Computed values

With PBEsol, we obtain for the (100) surface of ThCrS3 [Pnma] (10.6 Å film) (remark: not the ground state) a magnetic moment of 0.65 μB/atom.

Calculations on a (10-10) film of Rb2LiCrI6 (≈14-Å-thick layer with the outermost I substituted by Cl, indices in the ordered crystal's lattice basis) with HSE06 yield a magnetic moment of 0.30 μB/atom.

Calculations on Sc2Co3RhSn2 [Fmmm] with PBEsol yield a magnetic moment of 0.18 μB/atom.

Calculations on Co2NiCu [R3m, no. 160] with HSE12s yield a magnetic moment of 1.18 μB/atom.

With PBEsol, we obtain for the (010) face of δ-Mn2GeO4 (slab thickness = 4.6 Å) (remark: not the ground state) a magnetic moment of 1.37 μB/atom.

With MS0, we obtain for VPdTe4 [Cm, no. 8] a magnetic moment of 0.19 μB/atom.

With PBEsol, we obtain for FeIr2Co4 [Amm2, no. 38] a magnetic moment of 1.22 μB/atom.

With r²SCAN, we obtain for LiVSi2O6 clinopyroxene [C2/c, no. 15] a magnetic moment of 0.20 μB/atom.

Calculations on the (110) face of MnCo4 [I4/m, no. 87] (slab thickness = 7.7 Å) with HSE12 yield a magnetic moment of 2.40 μB/atom.

Calculations on the (10-11) face of YMn6Ge6 [P6/mmm, no. 191] (slab thickness = 3.9 Å) with PBEsol yield a magnetic moment of 0.31 μB/atom.

Calculations on MnNi5 [Cmmm, no. 65] with HSE06 yield a magnetic moment of 1.27 μB/atom.

With HSE06, we obtain for the (110) surface of FeCo2Pt5Ni2 [P4/mmm] (3.8 Å film) (remark: doubtful: the cells may be in different spin or electronic states, so their differences needn't come from the stated change) a magnetic moment of 1.22 μB/atom.